Compound & Symmetry & Method & Result & measured \\
\hline
Be₂PdS₃ & P4₂/mmc & an optimally tuned hybrid (PBE-based, with a spin-orbit correction) & calculated smallest vertical gap minus fundamental gap at the optimally tuned hybrid level 0.00 eV & - \\
ilmenite-type AgBiO₃ & - & symmetry alone (an inversion centre) & Fermi-surface-averaged spin splitting in r²SCAN 0.000 meV & - \\
BeS & P63mc & rev-vdW-DF2 & calculated E_g 3.58 eV & BeS (F-43m): band gap 5.5 eV \\
ClIO₃Zn & R3 & HSE06 & calculated E_g 5.58 eV & - \\
AgBr & R3̄m & vdW-DF-cx & calculated E_g 0.99 eV & AgBr (Fm-3m): band gap 2.71 eV (indirect) \\
ordered K₀.₅Na₀.₅AlSiO₄ & P1 & r2SCAN & ε(0) 6.9 & - \\
S₄SnSrZn & Ama2 & r2SCAN+rVV10 & calculated E_g 2.70 eV & S4SnSrZn (orthorhombic, Fdd2): band gap 2.83 eV \\
Ga2GeS4 & P2 & r2SCAN+rVV10 & largest principal effective mass of holes 1.54 mₑ; energy separation between the highest and second-highest valence bands at the VBM k-point 1.45 eV; minimum energy separation to the next conduction band for states near the CBM 0.46 eV; minimum direct VB1–VB2 splitting near the VBM 1.11 eV & - \\